An O atom (bonded to 3 Ga; 3.50 Å from the defect) at an O vacancy with one H 3.0 Å away (charge -1; as H on metal; the missing O was bonded to 3 Ga; the metals nearest to the vacant site are Ga at 1.0 Å, Ga at 1.8 Å, Ga at 2.5 Å, Ga at 3.0 Å and Ga at 3.2 Å) in Ga2O3 in the amorphous phase was studied in r²SCAN (remark: not checked against measurements; a learned potential made the glass; metals trap two of the electrons; includes a lasting rearrangement of the glass; without the cell's charged background, about 0.2 eV higher per unit of positive charge; with the core hole its sign may differ), where its O 1s BE shift (initial state only) vs. mean O BE of the defect-free film equals 0.08 eV and its initial-state chemical shift of the O 1s XPS binding energy from the same atom's defect-free value equals -0.06 eV.
Within r²SCAN, an O atom (bonded to 4 In; 3.11 Å from the defect) at an O vacancy (charge 0; the missing O was bonded to 4 In; nearest metals In at 1.8 Å, In at 2.1 Å, In at 2.2 Å, In at 2.8 Å and In at 3.5 Å) in amorphous indium gallium zinc oxide with an atomic ratio of In:Ga:Zn = 4:1:1 (remark: not checked against measurements; a learned potential made the glass; includes a lasting rearrangement of the glass; with the core hole its sign may differ) is found to have an O 1s BE shift (initial state only) vs. mean O BE of the defect-free film of 0.07 eV and an initial-state chemical shift of the O 1s XPS binding energy from the same atom's defect-free value of -0.13 eV.
An O atom (bonded to 2 In and 1 Ga; 3.01 Å from the defect) at an O vacancy with one H 2.6 Å away (charge -1; as H on metal; the missing O was bonded to 3 In; the metals nearest to the vacant site are In at 1.6 Å, In at 2.2 Å, In at 2.5 Å, In at 2.8 Å and Ga at 3.0 Å) in amorphous In-Ga oxide (In:Ga = 3:1) was studied in r²SCAN (remark: not checked against measurements; a learned potential made the glass; it may ionize in a larger cell; metals trap two of the electrons, and in HSE06 such forms are almost never as stable as charge +1; without the cell's charged background, about 0.2 eV higher per unit of positive charge; with the core hole its sign may differ), where its O 1s BE shift (initial state only) vs. mean O BE of the defect-free film equals 0.30 eV and its initial-state chemical shift of the O 1s XPS binding energy from the same atom's defect-free value equals 0.20 eV.
An O atom (bonded to 2 In, 1 Ga and 1 Zn; 3.53 Å from the defect) at an O vacancy with one H 6.8 Å away (charge +1; as H on metal; the missing O was bonded to 2 In, 1 Ga and 1 Zn; the metals nearest to the vacant site are Zn at 1.9 Å, In at 1.9 Å, Ga at 2.3 Å, In at 2.5 Å and In at 3.4 Å) in amorphous indium gallium zinc oxide with an atomic ratio of In:Ga:Zn = 3:2:1 was studied in r²SCAN (remark: not checked against measurements; a learned potential made the glass; includes a lasting rearrangement of the glass; without the cell's charged background, about 0.2 eV higher per unit of positive charge; with the core hole its sign may differ), where its O 1s BE shift (initial state only) vs. mean O BE of the defect-free film equals -0.54 eV and its initial-state chemical shift of the O 1s XPS binding energy from the same atom's defect-free value equals -0.52 eV.